1. SrLa3Al4O12 (space group No. 229): DFT-r2SCAN ΔHf -3.45 eV atom⁻¹
2. Ta2CSe2 (space group No. 164): DFT-r2SCAN ΔHf -0.90 eV atom⁻¹
3. PtSc24Te12S23 (space group No. 25): HSEsol ΔHf -1.88 eV atom⁻¹
4. ThTaMoO6 (space group No. 14): r²SCAN+U+rVV10 ΔHf -3.21 eV atom⁻¹
5. Bi2O3 (space group No. 198): DFT-r2SCAN ΔHf -1.21 eV atom⁻¹; vs expt.: Bi2O3 (P21/c): formation enthalpy = -138 kcal/mol (298 K)
6. Hf3GaGe4Te (space group No. 119): r²SCAN+rVV10 ΔHf -0.60 eV atom⁻¹
7. ScGe5 (space group Cmcm), no spin: DFT-r2SCAN ΔHf -0.11 eV atom⁻¹
8. CaInTe2 (space group No. 123): r²SCAN+rVV10 ΔHf -1.12 eV atom⁻¹
9. Mo2GeSi3 (space group No. 99): DFT-r2SCAN ΔHf -0.36 eV atom⁻¹
10. K2PaTaO6 (space group No. 225): DFT-r2SCAN ΔHf -3.14 eV atom⁻¹
11. Mg11RuW12O48 (space group No. 3): r²SCANh ΔHf -2.54 eV atom⁻¹
12. HfV4O12 (space group R-3): DFT-HSE06 ΔHf -2.60 eV atom⁻¹
13. Si3C3H4 (space group Imm2): DFT-r2SCAN ΔHf -0.20 eV atom⁻¹
14. Li2Sr3CaY2Mg10N12 (space group P3m1): DFT-r2SCAN ΔHf -0.99 eV atom⁻¹
15. Ga2Si2O7 (space group Fdd2): DFT-r2SCAN ΔHf -2.53 eV atom⁻¹
16. CuRe2O8 (space group No. 2): r²SCAN+U+rVV10 ΔHf -1.59 eV atom⁻¹